We ran mBEEF on Ba2AgCuSb2 (space group No. 187) and found that its formation energy from the elements is -0.87 eV/atom.
We ran HSE06 on Ga2Al2N3As (space group No. 8) and found that its formation energy from the elements is -0.52 eV/atom.
We ran PBEsol on ZrPbO4 (space group No. 119) and found that its formation energy from the elements is -2.15 eV/atom.
When ordered In0.5Ga0.5BSb2 (space group No. 38) is calculated with PBEsol, the formation energy from the elements is 0.35 eV/atom.
We ran LDA on half-Heusler NaMgP and found that its formation energy from the elements is -0.57 eV/atom.
We ran HSE06 on Sc3RuGaAl2Ge2 (space group No. 38) (remark: doubtful: it includes the strain energy of another functional's geometry) and found that its formation energy from the elements is -0.89 eV/atom.
When Ir2AgAuSn8 (space group No. 139) is calculated with optB88-vdW, the formation energy from the elements is -0.14 eV/atom.
When InAl2BAs4 (space group No. 38) is calculated with PBEsol, the formation energy from the elements is -0.07 eV/atom.
When ordered Cd0.375Mg0.625S0.75Se0.25 (space group No. 156) is calculated with MACE-MPA-0 (machine-learned potential), the formation energy from the elements is -1.09 eV/atom.
When Na2HOCl (space group No. 11) is calculated with r²SCAN+D4, the formation energy from the elements is -1.73 eV/atom.
When Al4N3P (space group No. 8) is calculated with PET-OMat-S (machine-learned potential), the formation energy from the elements is -0.98 eV/atom.
We ran LDA on RbK2ScCl6 (space group No. 148) (remark: doubtful: it includes the strain energy of another functional's geometry) and found that its formation energy from the elements is -2.22 eV/atom.
When NaVNiAs2 (space group No. 119) is calculated with N12, the formation energy from the elements is -0.40 eV/atom.
When HfTi2InB (space group No. 123) is calculated with PBEsol, the formation energy from the elements is -0.41 eV/atom.
When LaAgMg3In2 (space group No. 115) is calculated with r2SCAN, the formation energy from the elements is -0.28 eV/atom.
We ran MS2 on Li2SrSiO4 (space group No. 121) and found that its formation energy from the elements is -2.80 eV/atom.
We ran r2SCAN on La5YO9 (space group P31m) and found that its formation energy from the elements is -3.70 eV/atom.
We ran PBEsol on Cs2MgTiTe4 (space group No. 121) and found that its formation energy from the elements is -0.86 eV/atom.
We ran rMS-RPBEl on B4PSb3 (space group R3m) (remark: doubtful: it includes the strain energy of another functional's geometry) and found that its formation energy from the elements is 0.27 eV/atom.
We ran r2SCAN on ordered AgBTe0.5Se1.5 (space group No. 5) and found that its formation energy from the elements is -0.06 eV/atom.
We ran PBEsol on Pt4SiP (space group No. 166) and found that its formation energy from the elements is -0.50 eV/atom.
We ran PET-OMat-S (machine-learned potential) on ordered Mg0.25Zn0.75Se (space group No. 156) and found that its formation energy from the elements is -0.84 eV/atom.
We ran r²SCAN+D4 on ordered Ag2Te0.5Se0.5 (space group No. 4) (remark: doubtful: it includes the strain energy of another functional's geometry) and found that its formation energy from the elements is -0.10 eV/atom.
When Hf2W2N3 (space group No. 44) is calculated with OFR2 (remark: doubtful: it includes the strain energy of another functional's geometry), the formation energy from the elements is -0.98 eV/atom.
When Ti3RuAl3Sn2 (space group P-62m) is calculated with r²SCAN+rVV10 (remark: doubtful: it includes the strain energy of another functional's geometry), the formation energy from the elements is -0.37 eV/atom.
When SrPdMg (space group No. 187) is calculated with r²SCAN+SOC, the formation energy from the elements is -0.42 eV/atom.
When Ti4WV3C4 (space group No. 160) is calculated with r2SCAN, the formation energy from the elements is -0.56 eV/atom.
When Ca2MnO3 (space group P-3m1) is calculated with r²SCAN+rVV10, the formation energy from the elements is -2.81 eV/atom.
We ran r²SCAN+rVV10 on TaW3Rh2 (space group Cmmm) (remark: doubtful: it includes the strain energy of another functional's geometry) and found that its formation energy from the elements is -0.10 eV/atom.
We ran WC on Ti3In2 (space group No. 166) and found that its formation energy from the elements is -0.15 eV/atom.
We ran rev-vdW-DF2 on HfTaWMo (space group No. 6) (remark: doubtful: it includes the strain energy of another functional's geometry) and found that its formation energy from the elements is 0.02 eV/atom.
We ran r²SCAN+D3(BJ) on LiAgTeBr6 (space group No. 146) and found that its formation energy from the elements is -0.90 eV/atom.